First-principles data

At the r2SCAN+rVV10 with HSE06 band edges level, the point defect Er<sub>Al</sub> in AlSb shows an only stable charge state of 0.00 e. At the r2SCAN-D4/SMD//B3LYP-D4 level, the aqueous cleavage of the Si-Si bond of SiH(OSiH3)(SiH3)-SiH3 (a cluster model of silicon's native oxide) by water (helped by NH3) (associative pathway, 3 additional explicit waters, etchant concentration 1 mol/L) (remark: this method missed its lab check) shows a relative free energy of the product complex (PC) at 25 °C, with the sum of the isolated reactants set to zero of -77.8 kJ/mol. At the RPBE-D3//r2SCAN+rVV10 level, MoOCl4 adsorbed on bare monoclinic ZrO2(-111) (coverage 0.75 per nm², intact) (remark: not checked against measurements; partly dissociated, with a bond stretched by over 18%) shows a ΔE<sub>ads</sub> (negative means binding) of -2.70 eV. At the r2SCAN ΔSCF on r2SCAN+rVV10 geometries level, a surface Hf atom (bonded to 6 O, and to Si of the adsorbate; 1.1 Å below the adsorbate-free surface's top heavy atom) beside the adsorbed product of the step SiCl3* → SiCl2* + Cl* (earlier: Si2Cl6 dissociates at its bond to SiCl3; SiCl3 = trichlorosilyl) on pristine (-111) facet of m-HfO<sub>2</sub> (areal coverage of 0.76 per square nanometer) (remark: its lab check passed, but had no case like this; the product may have lower forms; less sure for a transition metal in a compound) shows a Hf 4f7/2 binding energy shift relative to the substrate peak of -0.01 eV, an initial-state contribution to the substrate-referenced hafnium 4f7/2 binding-energy shift of 0.10 eV and a Hf 4f7/2 final-state shift vs. the substrate line of -0.11 eV. According to RPBE ΔSCF on r2SCAN+rVV10 geometries, a surface W atom (bonded to 10 W, and to O of the adsorbate; level with the adsorbate-free surface's top heavy atom; one of 3 alike) beside intact adsorbed OH on clean W(110) (areal coverage of 0.88 per square nanometer) (remark: its lab check passed, but had no case like this) has a binding energy of the W 4f7/2 photoemission line (zero at the Fermi level, calibrated using one measured line) of 31.36 eV and a W 4f7/2 binding energy shift relative to the substrate peak of -0.03 eV. At the rev-vdW-DF2//r2SCAN+rVV10 level, the etch step (*N)2SiF2 + HF(g) + H2O(g) → (*N)SiF3 + *NH + H2O(g) (HF breaking the Si-N back bond, with H2O as the proton's relay; once the site has reacted with 1 HF) on β-phase Si<sub>3</sub>N<sub>4</sub> (10-10) surface functionalized with NH<sub>2</sub> at 4.5 groups/nm² and NH at 4.5 groups/nm² (simulation cell of 1.32 nm²) (remark: r2SCAN+rVV10 missed its lab check on barriers; a lower path may exist) shows an E(TS) − E(adsorbed reactants) of 2.06 eV, a TS energy relative to isolated reactants of 0.62 eV and a reverse barrier from the adsorbed products of 2.16 eV. At the HSE06 level, Ag on Ge's site in rutile GeO2 in P42/mnm (net spin 0 μB at charge +1 and 1 μB at charge 0, in a metastable form at charge +1) (remark: such energies were too low in their lab check) shows a vertical emission energy for recombination of a conduction band electron with the defect in charge state +1 of 2.05 eV and an optical ionization energy (vertical) for hole detrapping from charge +1 of 1.73 eV. At the r²SCAN level, zinc at a Σ = 27 (115)[1-10] symmetrical tilt boundary in an fcc copper bicrystal (most favorable segregation site, 1 solute per 1.00 nm²) shows a d<sub>min</sub>(Zn-Cu) at the Zn solute of 2.54 Å, a Bader charge of the Zn solute of 0.27 e and a site volume of the Zn solute from Voronoi tessellation of 12.8 Å^3. At the r²SCAN level, a Ga atom (bonded to 4 O at 1.83 to 1.95 Å) in In-Ga-Zn oxide (amorphous, 2:3:1 metal atomic ratio) (undefected host, quenched structure no. 6) (remark: such values missed their lab check; a learned potential made the glass) shows a nuclear quadrupole coupling constant C_Q of ⁷¹Ga of 20.6 MHz and a quadrupolar asymmetry of 0.53. According to r²SCAN, migration of the palladium interstitial in MoC in P-6m2 has a net Bader charge of the Pd atom in the transition state of -0.37 e, a Pd magnetic moment at the saddle point of 0 μ_B, a relaxation volume at the saddle point of 21.1 Å^3, a nearest palladium-carbon distance at the transition state of 2.05 Å and a nearest palladium-molybdenum distance at the transition state of 2.33 Å. According to r²SCAN, an O atom (bonded to 2 In and 1 Ga; 3.78 Å from the defect) at interstitial H (charge -1; as H on metal; nearest metals In at 1.9 Å, In at 1.9 Å, Zn at 2.3 Å, In at 2.7 Å and Ga at 3.3 Å) in In-Ga-Zn oxide (amorphous, 3:2:1 metal atomic ratio) (remark: such values missed their lab check; a learned potential made the glass; usually not the lowest form at this charge) has a nuclear quadrupole coupling constant C_Q of ¹⁷O of 5.88 MHz and a quadrupolar asymmetry of 0.24. At the rev-vdW-DF2 level, AlI<sub>2</sub> adsorbed on Al/Cu-terminated η2-CuAl (001) (b < c < a axis convention) (remark: some starts fell apart, so it may be short-lived) shows a minimum Al-Al bond length between adsorbate and surface of 2.52 Å, a d(Al_ads–Cu_surf), shortest of 2.65 Å, a d(I_ads–Al_surf), shortest of 2.89 Å and an Al–I bond distance in the adsorbate of 2.66 Å. According to HSE06-D3(BJ)//r2SCAN+rVV10 with a ωB97M-V cluster correction, the etch step (*Ge)(*GeH)2Ge• + SF4(g) → (*Ge)(*GeH)2GeF + SF3(g) (the dangling bond taking F from SF4) on Ge(110):H (1 H per top Ge) (simulation cell of 1.36 nm²) (remark: r2SCAN+rVV10 missed its lab check on barriers; semilocal DFT tends to lower or remove radicals' barriers) has an E(TS) − E(adsorbed reactants) of 0.51 eV, a TS energy relative to isolated reactants of 0.36 eV and an overall barrier height (greatest energy of any state above any preceding one, desorption steps included) of 0.51 eV. According to rev-vdW-DF2, an ordered monolayer of the phosphonic acid C12H24F3O3P (R-PO(OH)2 → RPO3H* + ½ H2, R = 12,12,12-trifluorododecyl) on clean Co(0001) (surface density 3.17 molecules per nm², 1 in each cell) (remark: this kind of calculation missed its lab check; such tilts were far too large) has a tilt angle of the tails relative to the surface normal of 58 degrees. According to r2SCAN+rVV10//rev-vdW-DF2, the reaction 5 Ti(CH3CH(CH3)O)4(g) + 3/2 Si3H8(g) → Ti5Si3(s) + 20 CH3C(CH3)O(g) + 13 H2(g) + 3/2 SiH4(g) (remark: this method missed its lab check, putting depositions too far uphill) has a ΔE<sub>elec</sub> of reaction of 31.78 eV, a thermodynamic driving force as ΔG of reaction at 200 °C, each gas at 1 bar of 8.09 eV, a thermodynamic driving force as ΔG of reaction at 300 °C, each gas at 1 bar of 3.92 eV and a thermodynamic driving force as ΔG of reaction at 400 °C, each gas at 1 bar of -0.24 eV. According to HSE06//r2SCAN+rVV10, an isolated Ge atom adsorbed on the basal plane of single-layer 1T-SnS<sub>2</sub> (remark: the same calculation in r2SCAN+rVV10 missed its lab check on barriers; may depend on the cell and k-mesh) has a minimum activation energy for surface diffusion by hopping of 0.328 eV. According to LDA, a bilayer of HfSSe (S-Hf-Se from the bottom) in AbC BcA stacking (bottom-up stacking notation, uppercase anions) (remark: not checked against measurements) has a calculated bandgap of 0.32 eV. At the RPBE ΔSCF on r2SCAN+rVV10 geometries level, an I atom (bonded to Hf, and to Si of the surface) of intact adsorbed HfI4 on bare NiSi (010) substrate (Pnma axes, b < a, c) (areal coverage of 0.89 per square nanometer) (remark: not checked against measurements; the thin slab distorts; the surface is metastable, as it has a lower form; partly dissociated, with a bond stretched by over 18%; at best metastable, as a reacted form is lower) shows a ΔBE(I 3d5/2) vs. I bonded to Hf in HfI<sub>4</sub>(g) (adsorbate-free surface work function Φ added) of -2.17 eV. According to RPBE, a Si dangling bond (backed by three Si) near the interface of HfSiO4 on Si(001) (0.5 Å into the Si from interface 2, the lower (001) face of Si against HfSiO4, total charge 0, reaction: Si• + H2O → Si-OH + H) (remark: one path at one site in one model; the released atom ends up bonded, not free; an end point may not be fully relaxed; more than one step, with one saddle converged; the path dips below its start; not checked against measurements) has a forward energy barrier of 0.90 eV. According to HSE06, C<sub>Al</sub>–Y<sub>Al</sub> in alpha-Al<sub>2</sub>O<sub>3</sub> in R-3c (charge +2, spin 1/2, about C1 symmetry, nucleus: O with 3 Al at 1.82 to 2.01 Å, with the most spin) has an integrated p spin density inside the atomic PAW sphere of 0.557 electrons. At the PBEsol on HSE06 geometries level, Ti on Al's site next to Zn on Al's site in wurtzite AlN in P63mc (charge -1, spin 1/2, about Cs symmetry, nucleus: Ti with 4 N at 1.90 to 2.10 Å, part of the defect and with the most spin) (remark: transition-metal guests' couplings missed their lab check; much of the isotropic part may be the PAW potential's error; the orbital term is left out, and may be large) shows an isotropic hyperfine parameter a for ⁴⁷Ti of 28.6 MHz. At the binary-encounter-Bethe (BEB) theory on Hartree-Fock orbitals with an ωB97M-V threshold level, gaseous PhPO3H2 (name: phenylphosphonic acid) (remark: this method missed its lab check) shows a σ<sub>max</sub> (total electron-impact ionization) of 18.7 Å². At the G0W0@ωB97X-D3(BJ)//ωB97X-D3(BJ) level, gaseous GaH2F (name: fluorodihydridogallium) shows a binding energy of occupied level 1, counted from the highest, with levels of like energy grouped of 11.9 eV. According to HSE06 on r2SCAN geometries, a Ga atom (bonded to 6 O at 1.90 to 2.17 Å) in amorphous oxide of In and Ga in the atomic ratio 1:1 (undefected host, quenched structure no. 5) (remark: such values missed their lab check; a learned potential made the glass) has a nuclear quadrupole coupling constant C_Q of ⁷¹Ga of 11.3 MHz. At the PBEsol on r2SCAN+rVV10 geometries level, a shorted capacitor of polar (Pca21) ZrO2 (001) between Co-ended CoSi2(001) electrodes (8 cation planes thick, fluorite-type CoSi2 strained to fit the film, abrupt single-domain model, polarization counted from cubic fluorite) (remark: the same calculation in r2SCAN+rVV10 missed its lab check; includes any change in the interface's bonding) shows a change in electron barrier height on polarisation reversal (pointing away from the electrode minus towards it) of -1.41 eV. According to HSE06, a Si vacancy with added 2 H near the interface of SiO2 on Si0.75Ge0.25(001) strained to Si (3.5 Å into the Si0.75Ge0.25 from interface 1) (remark: one site in one model; a nearby site is lower; a lower state of another sort isn't counted; includes a wider rearrangement of the stack; not checked against measurements) has a binding energy of 2 H relative to free atoms (positive = bound), in charge state 0 before and after of 6.13 eV, a binding energy of 2 H relative to free atoms (positive = bound), in charge state -1 before and after of 5.91 eV, an energy released on binding 2 free H atoms, E<sub>F</sub> = E<sub>VBM</sub> of Si<sub>0.75</sub>Ge<sub>0.25</sub> of 6.13 eV and a binding energy w.r.t. 2 gas-phase H atoms (positive when bound), mid-gap Fermi level of Si<sub>0.75</sub>Ge<sub>0.25</sub> of 6.10 eV. According to HSE06-D3(BJ)//r2SCAN+rVV10, the reaction 2 N (adatoms) → N2(g) (desorption of a group V dimer) at two adatoms in neighbouring hollows (bare N and bare N) on clean Al0.25Ga0.75N(0001) with N adatoms (not counting the cost of moving one adatom there from the 2×2 pattern, 1.04 nm² cell) (remark: not checked against measurements; one random arrangement of the alloy) has a reaction energy ΔE<sub>r</sub> to the isolated products of 0.45 eV. According to r²SCAN, interstitial H in amorphous In-Si oxide (In:Si = 14:1) (152-atom sample no. 6) (remark: a learned potential made the glass; not checked against measurements; the RPA puts such levels lower in energy) has a (+1/-1) transition level below the conduction band minimum (most stable site for each charge state, hydride only for charge -1) of -1.59 eV. At the r²SCAN level, Hf<sub>Al</sub>–N<sub>O</sub> in rhombohedral AlLaO<sub>3</sub> (q = 0) (remark: such values missed their lab check, which had only other elements) shows an initial-state shift in La 3d core-electron binding energy (ΔCEBE) from its perfect-crystal value, for a single atom 2.8 Å from the defect center of -0.20 eV, an initial-state shift in Al 2p core-electron binding energy (ΔCEBE) from its perfect-crystal value, for a single atom 2.8 Å from the defect center of -0.45 eV, an average change in lanthanum 3d binding energy from its perfect-crystal value for 2 atoms 2.9 Å from the defect center (initial-state approximation) of -0.06 eV, an initial-state shift in La 3d core-electron binding energy (ΔCEBE) from its perfect-crystal value, for a single atom 3.0 Å from the defect center of 0.03 eV, an initial-state shift in Al 2p core-electron binding energy (ΔCEBE) from its perfect-crystal value, for a single atom 4.9 Å from the defect center of -0.11 eV and an initial-state shift in La 3d core-electron binding energy (ΔCEBE) from its perfect-crystal value, for a single atom 5.4 Å from the defect center of -0.12 eV. At the HSE06 level, a complex of hydrogen with silicon-site nitrogen close to where Si<sub>3</sub>N<sub>4</sub> meets (001)-oriented Si (at a depth of 9.0 Å in the Si from interface 2) (remark: one site in one model; one charge is only metastable; the passivant doesn't stay bonded at the defect; this method missed its lab check) shows a +1/0 CTL with respect to the VBM of Si of -0.30 eV. According to rev-vdW-DF2, BCl3 adsorbed on bare TaC(100) (coverage 0.78 per nm², intact) (remark: the same calculation in r2SCAN+rVV10 missed its lab check) has a ΔE<sub>ads</sub> (negative means binding) of -2.00 eV. According to PBEsol on r2SCAN geometries, lithium diffusion via vacancies in AlSc in Pm-3m (substituting for Al, as a complex with a vacant Al site) (remark: the same calculation in r2SCAN missed its lab check; the whole cell distorts, so it may depend on the cell's size; an upper bound) has an activation energy of diffusion at a fixed vacancy concentration of 2.80 eV.